{"formula": "Cs2CuO2", "sg": "Ibam", "xc": "r²SCAN+rVV10", "remark": "the magnetic order is undecided", "maximum local magnetic moment [μ_B]": 0.58, "net magnetization [T]": 0.11, "lowest energy among non-FM spin configurations, referenced to FM [meV per magnetic atom]": 0.0}
{"formula": "Mn4B3", "sg": "C2/c", "xc": "GGA-PBE", "maximum local magnetic moment [μ_B]": 1.20, "net magnetization [T]": 0.13, "absolute DOS spin polarization at E_F [%]": 20}
{"formula": "Na2O2Tc", "sg": "C2/m", "xc": "r²SCAN", "maximum local magnetic moment [μ_B]": 1.25, "net magnetization [T]": 0.00, "lowest energy among non-FM spin configurations, referenced to FM [meV per magnetic atom]": -201}
{"formula": "BGa2Mn3Y3", "sg": "P-62m", "xc": "r²SCAN", "maximum local magnetic moment [μ_B]": 3.78, "net magnetization [T]": 0.00, "absolute DOS spin polarization at E_F [%]": 0.0, "lowest energy among non-FM spin configurations, referenced to FM [meV per magnetic atom]": -143}
{"formula": "AgF9Sb", "sg": "P1", "xc": "r²SCAN+rVV10", "maximum local magnetic moment [μ_B]": 0.53, "net magnetization [T]": 0.00, "lowest energy among non-FM spin configurations, referenced to FM [meV per magnetic atom]": -1}
{"formula": "CsCuF5", "sg": "Cc", "xc": "r²SCAN", "maximum local magnetic moment [μ_B]": 0.49, "net magnetization [T]": 0.10, "lowest energy among non-FM spin configurations, referenced to FM [meV per magnetic atom]": 0.0}
{"formula": "GaLa3MnSe7", "sg": "P6_3", "xc": "r²SCAN", "maximum local magnetic moment [μ_B]": 4.33, "net magnetization [T]": 0.00, "lowest energy among non-FM spin configurations, referenced to FM [meV per magnetic atom]": -70}
{"formula": "ilmenite-type MnNiO3", "sg": "R-3", "xc": "r²SCAN+U+rVV10", "maximum local magnetic moment [μ_B]": 2.55, "net magnetization [T]": 0.25, "lowest energy among non-FM spin configurations, referenced to FM [meV per magnetic atom]": -65, "experimental value": "ordered moment = 2.2 μB (for Mn, neutron diffraction), saturation magnetisation = 0.126 T (ilmenite, 298 K)"}